* Se4 Sn1 V1, S dopant on a Se site (next to 2 Sn and 1 V) in a sheet, 6.25% S doping: DFT-HSE06 (remark: doubtful: this k-mesh is coarse for a metal) work function φ 6.2 eV
* Ir3 Ti4, (10-10) slab, thickness of about 13 Å, with substitution of the outermost Ti by Zr: DFT-HSE06 work function φ 3.3 eV
* Ni1 Ti1(010) (Pnma), 8.1 Å slab: DFT (LDA) work function φ 4.4 eV
* Sc4CP2 (Pbam), (010) surface, 5.2 Å film: vdW-DF3-opt2 work function φ 3.4 eV
* MoNiSi (Pnma), (100) surface, 11.9 Å film: DFT-PBEsol work function φ 4.9 eV
* SrMgGaGe2 (I-4m2), (100) surface, 4.3 Å film: DFT-HSE06 work function φ 3.5 eV
* In1 Pt3(0001) (P63/mmc), 6.9 Å slab: DFT-PBEsol work function φ 5.2 eV
* Au1 Cu5 Sn6(11-20) (P-31m), 7.2 Å slab: DFT-HSE06 work function φ 4.3 eV